Calculated properties

| Crystal | Space group | Case | Theory | Result |
|---|---|---|---|---|
| ZrTaAu₈ | #65 | - | r²SCAN+D3(BJ)-ATM | DOS within ~0.4 eV of E_F 0.484 states/eV per atom |
| TaMo₂CN₂ | #187 | neutral vacant N site (Va_{N}), 24-atom cell, from the pure elements | PET-OMat-S (machine-learned potential) | energy of formation 3.15 eV |
| ZrTaNb₄N₆ | #156 | - | r²SCAN | DOS within ~0.4 eV of E_F 0.235 states/eV per atom |
| BaSr₄Zn | #123 | - | PET-OMAD-S (machine-learned potential) | ΔH_f -0.04 eV/atom |